At the r2SCAN with HSE06 band edges level, Ti substituting for C in 3C-silicon carbide (F-43m, #216) (remark: less sure for a partly filled d or f shell; a lower state may be missing; this method missed its lab check) shows a transition level ε(+2/+1) measured from the VBM of 1.78 eV, a transition level ε(+2/+1) measured down from the CBM of 0.45 eV, a transition level ε(+1/0) measured from the VBM of 2.06 eV and a transition level ε(+1/0) measured down from the CBM of 0.16 eV. Measurements on SiC (4H, P63mc) find a defect level below the conduction band of 0.17 eV (for Ti, donor, deeper of two levels) and a defect level below the conduction band of 0.16 eV (for Ti, donor).
According to transition-state theory on rev-vdW-DF2//r2SCAN+rVV10, methoxo(methyl)bis(methylcyclopentadienyl)hafnium adsorbed on a full inhibitor layer of 3-hexyne (bound by hexyne → C6H9* + ½ H2; 2.7 per nm²) on clean (111) surface of copper (in-plane cell area 1.48 nm², pressure of the gas 10 Pa) (remark: not checked against measurements; with estimated vibrations) has a log10 of the equilibrium fractional coverage by the intact molecule at 250 °C, ignoring reactions of -9.8.
According to r2SCAN on HSE06 geometries, Mg on Si's site in diamond cubic Si (Fd-3m) (charge -1, spin 1/2, about C3v symmetry, nucleus: Si with 4 Si at 2.35 to 2.36 Å, 3.65 Å from the atom with the most spin, mean of 3 alike) has a net spin within the atom's Voronoi cell of 0.035 electrons.
According to harmonic transition-state theory on RPBE//rev-vdW-DF2, N2* → 2 N* on NH-precovered Ru(0001) (5.9 NH/nm²) (slab area 1.02 × 10⁻¹⁴ cm² per cell) (remark: the barrier may be too high, as the path starts above the reactants' lowest state) has a log10 of the forward rate constant in s⁻¹ at 200 °C of -11.1, a log10 of the forward rate constant in s⁻¹ at 300 °C of -7.1, a log10 of the forward rate constant in s⁻¹ at 400 °C of -4.2, a log10 of the reverse reaction rate per site in s⁻¹ at unit coverages and 300 °C of -9.6 and a log10 of the probability of reaction per impinging gas molecule at 300 °C, provided the layer does not block it of -20.7.
At the rev-vdW-DF2 level, the dissociation of adsorbed SiOH into adsorbed OH and Si on Mo(110) (remark: this method missed its lab check) shows an activation energy from the adsorbed reactant of 0.77 eV.
At the r2SCAN + T-matrix and Boltzmann transport level, Na at an interstitial site in zinc-blende Ge0.5Si0.5 (ordered model, q = +1, n_def = 1×10²⁰ cm⁻³, T = 300 K, BTE-RTA without phonon-carrier scattering) (remark: this method missed its lab check on dopants that give free carriers; the real, disordered material conducts heat much less well) shows a frequency up to which the spectral thermal conductivity integrates to 50% of κ_lat of 1.8 THz and a phonon mean free path ℓ at which the normalised accumulated κ is 50% of 1000 nm.
At the PBEsol ΔSCF on r2SCAN+rVV10 geometries level, a surface Ru atom (bonded to H, 6 Al and 4 Ru, and to S of the adsorbate; 0.1 Å above the adsorbate-free surface's top heavy atom; one of 2 alike) beside reacted H2S (split into S (on Al and Ru) and 2 × H (on Ru)) on bare RuAl(110) surface (areal coverage of 1.00 per square nanometer) (remark: its lab check passed, but had no case like this; other products may be lower) shows a Ru 3d5/2 binding energy shift relative to the substrate peak of 0.42 eV.
At the HSE06 level, Li substituting for Ga in gallium nitride (GaN) (charge 0, spin 1, about Cs symmetry, nucleus: Ga with 4 N at 1.92 to 1.94 Å, 1.94 Å from the atom with the most spin, mean of 3 alike) shows a ⁶⁹Ga quadrupole coupling constant of 13.3 MHz, an EFG asymmetry parameter η of 0.44, a net spin within the atom's Voronoi cell of -0.005 electrons, an integrated s spin density inside the atomic PAW sphere of -0.006 electrons, a PAW-sphere p spin population of the atom of -0.010 electrons and a d contribution to the site's PAW-sphere spin magnetisation of 0.010 electrons.
At the scalar-relativistic r2SCAN level, the F + V system (two neutral atoms in free space) (lowest electronic state found, interaction energy divided by the bare nuclear Coulomb repulsion) (remark: not checked against measurements; r2SCAN's free V atom has a configuration that isn't the lowest in CCSD(T)) shows a screening function at r = 1.3 Å of 0.000411, a screening function at r = 1.4 Å of -0.00112 and a screening function at r = 1.5 Å of -0.00216.
At the PBE0-D3(BJ)//ωB97M-V level, the gas-phase reaction Cu(hfac)(vtms) + H2 → CuH(vtms) + Hhfac (hfac: hexafluoroacetylacetonato, vtms: vinyltrimethylsilane) (remark: not checked against measurements; the saddle lies below the separated products; oxidative addition wasn't searched) shows an enthalpy of activation at 298 K (one step, relative to separated reactants) of 106.6 kJ/mol.
According to r2SCAN ΔSCF, an O atom (neighbours Zn at 1.93 Å (which has 4 O), Zn at 2.06 Å (4 O), Zn at 2.07 Å (4 O), In at 2.18 Å (5 O); 2.58 Å from the defect) at an O vacancy (charge +2; the missing O was bonded to 2 In and 2 Zn; nearest metals In at 2.2 Å, Zn at 2.3 Å, Zn at 2.4 Å, In at 2.5 Å and In at 3.4 Å) in amorphous 4:2:3 indium-gallium-zinc oxide (remark: not checked against measurements; a learned potential made the glass; without the cell's charged background, about 0.2 eV higher per unit of positive charge) has an O 1s XPS binding energy shift vs. the mean over O atoms in the defect-free film of 0.11 eV.
At the ωB97M-V//r2SCAN+rVV10 level, the reaction Al(Me2amd)3* → Al vacancy + Al(Me2amd)3(g) (Me2amd = N,N'-dimethylacetamidinate) at a top Al atom (originally bonded to 5 F) on α-AlF3(01-12) at its fivefold site (1.92 nm² cell) (remark: not checked against measurements; a state may be metastable) shows a desorption energy of the volatile etch product of 4.81 eV.
According to ωB97X-D3(BJ), gaseous BBr3(thf)⁻ (doublet, in loosely held pieces, anion of: tribromo(tetrahydrofuran)boron) has a zero-point energy of 3.367 eV.
At the HSE06 on r2SCAN geometries level, a Zn atom (bonded to 5 O; 3.30 Å from the defect) at an O vacancy holding two H (charge +2; as one H on metal and a hydroxyl; the missing O was bonded to 1 In, 1 Ga and 1 Zn; nearest metals Ga at 2.1 Å, Zn at 2.5 Å, In at 2.7 Å, Zn at 3.3 Å and Ga at 3.5 Å) in amorphous 1:3:6 indium-gallium-zinc oxide (remark: such values missed their lab check; a learned potential made the glass) shows a ⁶⁷Zn quadrupole coupling constant (C_Q) of 22.7 MHz.
At the r2SCAN+rVV10 level, 4H-PbHfO3 (no external stress) (remark: not checked against measurements; the 4H hexagonal cell's phonons weren't tested) shows an energy above the perovskite phase of 484.2 meV per formula unit.
According to ωB97M-V/C-PCM//B3LYP-D4, F⁻-promoted hydrolytic cleavage of the Si–N bond of Si(NH2)3-NHSiH3 (a cluster representing silicon nitride) in water (3 additional explicit water molecules, 1 M etchant, associative mechanism) (remark: this method missed its lab check; ωB97M-V's Si-N barriers are far below those from measured etch rates) has an effective activation Gibbs energy at 25 °C (maximum rise above the lowest preceding minimum, reactants included) of 95.3 kJ/mol and a log10 k (Eyring, per bond, k in s⁻¹, 25 °C, 1 M etchant) of -3.9.